First-principles data

Calculations on NiAgAl2 [R-3m] with r²SCAN+rVV10 yield a density of states within about 0.2 eV of the Fermi energy of 0.350 states/eV per atom and a Fermi velocity averaged over the Fermi surface of 7.652 10⁵ m/s.

With PBE, we obtain for a (100)-oriented AgCu2Sn surface [Ama2] (8.9 Å film) a density of states within about 0.2 eV of the Fermi energy of 0.283 states/eV per atom.

With LDA, we obtain for a (11-20)-oriented theta-TaN surface [P-6m2] (4.4 Å film) a density of states within about 0.2 eV of the Fermi energy of 0.961 states/eV per atom.

With r2SCAN, we obtain for a (001) surface slab of Ru2Al3 (about 7 Å thick) (remark: doubtful) a density of states within about 0.2 eV of the Fermi energy of 0.198 states/eV per atom.

Calculations on a (010)-oriented TaNb2N3 surface [Amm2] (8.9 Å film) with PBE yield a density of states within about 0.2 eV of the Fermi energy of 0.536 states/eV per atom.

Calculations on NbSSe [Pm] with r2SCAN yield a density of states within about 0.2 eV of the Fermi energy of 0.713 states/eV per atom.

Calculations on Cu2STe [P4mm] with LDA yield a density of states within about 0.2 eV of the Fermi energy of 0.577 states/eV per atom and a Fermi velocity averaged over the Fermi surface of 4.694 10⁵ m/s.

With LDA, we obtain for a (11-20)-oriented TiTaNbC3 surface [P3m1] (9.3 Å film) a density of states within about 0.2 eV of the Fermi energy of 0.369 states/eV per atom.